DFT results

compound  symmetry  case  functional  remark  result
wurtzite AlN alloyed with Sb at 4.17% of the cation sites  -  zero external stress, random alloy modelled by one Al46Sb2N48 SQS  r2SCAN+rVV10  -  mean basal-plane Born effective charge of Al (⊥ c) 2.57 e; mean transverse (Born) effective charge Z*T of Al for displacement and polarization along c 2.73 e; mean basal-plane Born effective charge of Sb (⊥ c) 2.25 e; mean transverse (Born) effective charge Z*T of Sb for displacement and polarization along c 3.13 e; mean basal-plane Born effective charge of N (⊥ c) -2.56 e; mean transverse (Born) effective charge Z*T of N for displacement and polarization along c -2.74 e
gas-phase ligand exchange Cu(Me-amd) + Al(CH3)3 → Cu(CH3) + Al(Me-amd)(CH3)2  -  Me-amd: N,N'-dimethylacetamidinate  PBE0-D3(BJ)//ωB97X-D3(BJ)  not checked against measurements  relative enthalpy ΔH of the singlet TS in step 2 of 2 at 298 K (separated reactants as zero) -211.4 kJ mol⁻¹
N_S defect in freestanding single-layer 2H-WS2 at +2% biaxial strain  -  -  r2SCAN+rVV10  not checked against measurements  formation energy of the neutral defect, referenced to N2 gas and α-S 1.80 eV
a-SiO2 (4.1 OH/nm²)  -  methoxo(methyl)bis(methylcyclopentadienyl)hafnium adsorbed on a full inhibitor layer of (dimethylamino)trimethylsilane (bound by SiMe3(NMe2) + H* → SiC3H9* + C2H7N; 2.8 per nm²), less one molecule per cell,, simulation cell cross-section 1.45 nm²  r2SCAN+rVV10  not checked against measurements; one patch of a glass that a learned potential made; the slab has a lower form  E_ads of the molecule (negative = bound) -1.00 eV
wurtzite GaN  P63mc  Fe on Ga's site, neutral, 5 unpaired electrons, 1e20 defects/cm³, averaged over directions  r2SCAN + T-matrix and Boltzmann transport  this method missed its lab check; leaves out scattering by the defect's spin or reorientation  lattice thermal conductivity κL at 200 K 350 W/(m K); lattice thermal conductivity κL at 400 K 158 W/(m K); lattice thermal conductivity κL at 600 K 101 W/(m K)
amorphous mixed oxide of indium, gallium and zinc in the atomic proportions 1:3:2  -  O atom (bonded to 3 Ga and 1 Zn; 3.21 Å from the defect) at interstitial H (charge +1; as a hydroxyl; nearest metals Zn at 2.4 Å, Zn at 2.5 Å, In at 2.6 Å, Ga at 2.6 Å and In at 2.7 Å)  LAK on r2SCAN geometries  such values missed their lab check; a learned potential made the glass  ¹⁷O quadrupole coupling constant (C_Q) 1.95 MHz
monoclinic HfO2  P21/c, monoclinic  magnesium-vacancy pair (Mg_Hf–Vac_O), charge -1, spin 1/2, on the O site with 3 Hf at a mean 2.08 Å, about C1 symmetry, nucleus: O with 3 Hf at 2.05 to 2.11 Å, 2.11 Å from the atom with the most spin  r2SCAN on HSE06 geometries  in a test radical the isotropic part was over 25% off the all-electron value  ¹⁷O isotropic hyperfine coupling constant -10.4 MHz; anisotropic ¹⁷O hyperfine coupling constant b (A∥ = a + 2b) -3.79 MHz
elementary step CH2C(CH)CH* → CH2C(C)CH* + H* on the Ru/Si-terminated (110) surface of RuSi in the CsCl structure type  -  -  optB88-vdW//rev-vdW-DF2  not checked against measurements  reaction energy E_rxn, non-interacting separate adsorbates 0.35 eV
O vacancy with 2 Al in place of Hf and Zr beside it near the interface of orthorhombic Hf0.5Zr0.5O2(100) on amorphous SiO2  -  0.3 Å deep in the o-phase Hf0.5Zr0.5O2, relative to interface 1  HSE  one site in one model; a metastable level; this method missed its lab check  CTL (+2/+1) relative to the o-Hf0.5Zr0.5O2 VBM 1.90 eV; CTL (+1/0) relative to the o-Hf0.5Zr0.5O2 VBM 1.17 eV; CTL (-1/-2) relative to the o-Hf0.5Zr0.5O2 VBM 3.34 eV
fluorite-type CoSi2  Fm-3m, cubic  niobium–vacancy pair moving on the cobalt sublattice, path: the lowest for long-range travel  GGA-PBEsol  not checked against measurements  activation energy for migration 2.54 eV
trivalent Si center back-bonded to two Si atoms and one O atom near the interface of Si(001)/SiO2/HfO2  -  0.5 Å into the Si from interface 4, the lower (001) face of Si against SiO2, total charge +1, reaction: Si-H + H in a bond of the channel → bare Si + H2  HISS  one path at one site in one model; the same calculation in HSE06 missed its lab check  initial-state energy relative to the isolated neutral dangling bond, gas-phase H2 and a hole at the Si valence-band maximum -0.97 eV; ΔETS relative to a lone neutral dangling bond, H2 gas and a hole at Ev of Si 0.43 eV; relative energy of the final state (zero = isolated neutral dangling bond + H2 gas + hole at EV of Si) -0.50 eV
single gas-phase pair of neutral Ar and Br atoms  -  lowest-lying state found, measured from the free-atom dissociation limit  scalar-relativistic MP2  not checked against measurements  interaction energy at a separation of 0.9 Å 185.6 eV; interaction energy at a separation of 1 Å 124.8 eV; interaction energy at a separation of 1.1 Å 83.02 eV; interaction energy at a separation of 1.2 Å 55.43 eV; interaction energy at a separation of 1.3 Å 37.59 eV; interaction energy at a separation of 1.4 Å 26.16 eV